First-principles data

SrTiP2O8 (C2/m), on the lattice of SrHfP2O8 | PBEsol+U | calculated lowest direct bandgap: 3.058 eV
Ag2HgCl2Br2 (C2), +3.38% shear strain between [001] and [010] | GFN1-xTB (tight binding) | elastic strain energy: 0.499 meV atom⁻¹ | shearing stress: 0.139 GPa
MgZn4HgSe4Te2 (Cm) | SevenNet-l3i5 (machine-learned potential) | polycrystalline transverse sound velocity: 1.794 km/s | ΘD (elastic): 198.9 K
Ta3Mn3Ir3Al2Tl (Imm2), -1.5% biaxial strain in the (001) plane | DFT (PBEsol) | elastic strain energy: 7.675 meV atom⁻¹ | mean in-plane stress (negative in compression): -5.623 GPa